DFT results

When adsorbed CH3C(C)NC on CoAl(110) (mixed Al/Co termination, Al precoverage 14.3 nm⁻²) (0.91 nm² of surface per periodic cell) is calculated with r²SCAN+rVV10//rev-vdW-DF2 (remark: the same calculation in rev-vdW-DF2 missed its lab check on clean surfaces; the slab's lower magnetic state isn't used), the ΔE_f (vs. CH4(g), NH3(g), H2(g)) is 6.14 eV.

When an O atom (bonded to 4 Zn; 3.61 Å from the defect) at interstitial H (charge -1; as H on metal; nearest metals Zn at 1.7 Å, Zn at 2.0 Å, In at 2.0 Å, In at 2.8 Å and Zn at 3.3 Å) in amorphous In-Zn oxide (In:Zn = 1:2) is calculated with HSE06 on r²SCAN geometries (remark: such values missed their lab check; a learned potential made the glass; it may ionize in a larger cell; usually not the lowest form at this charge), the NQCC C_Q for ¹⁷O is 3.00 MHz.

We ran DFT (PBEsol) on the band of the rock of CH3 bonded to N (the 2nd highest in wavenumber of 3 such; one mode per cell) at the reacting site before the step NMe2* + H* → HNMe2 (earlier: HNMe2 dissociates at a bond to H) on adsorbate-free Rh(111) (cell covering 1.0 square nanometres) (remark: such values missed their lab check in r2SCAN+rVV10) and found that its wave number (harmonic) is 1062 cm⁻¹.

We ran LAK on r²SCAN geometries on an O atom (bonded to 3 Ga at 1.87 to 2.15 Å) in amorphous In-Ga oxide (In:Ga = 1:2) (defect-free, quenched sample 7) (remark: such values missed their lab check; a learned potential made the glass) and found that its NQCC C_Q for ¹⁷O is 4.18 MHz.

We ran RPBE//rev-vdW-DF2 on CH3CHCHN(CH3)CH3 adsorbed on Al/Cu-terminated θ-CuAl2(101) (remark: the same calculation in rev-vdW-DF2 missed its lab check) and found that its energy of adsorption (negative = exothermic) is 0.08 eV and its ΔE_f (vs. CH4(g), NH3(g), H2(g)) is 5.86 eV.

When N2H4 on PF3-precovered Mo(110) (3.6 PF3/nm²) (1.12 nm² of surface per periodic cell) is calculated with rev-vdW-DF2, the d_min(N–Mo), adsorbate N to surface Mo is 2.27 Å, the N–H bond length in the adsorbate is 1.03 Å and the d_N–N of the adsorbed species is 1.48 Å.

When Ar trapped at a vacancy of Ti in TiSi2 (space group Cmcm) (Ar next to 10 Si and 2 Ti) is calculated with r2SCAN meta-GGA, the energy quantum of the softest of the three localised argon vibrations with the host held fixed is 35 meV, the Ar LVM energy (middle of 3 modes, fixed host) is 35 meV and the highest of the three localised-mode energies of argon (frozen host) is 37 meV.

When Cu on Ge's site in diamond-cubic Ge (space group Fd-3m) (at the measured lattice, charge -1, spin 1, about C3v symmetry, nucleus: Ge with 4 Ge at 2.45 to 2.46 Å, 8.0 Å from the atom with the most spin, mean of 6 alike) is calculated with HSE06 hybrid DFT (remark: the ground state is unsure; probably depends on the cell's size; sensitive to the k-mesh; the isotropic part lacks core polarization), the ⁷³Ge isotropic HF parameter a is -0.53 MHz and the b(⁷³Ge) (hyperfine tensor with A∥ = a + 2b) is -0.55 MHz.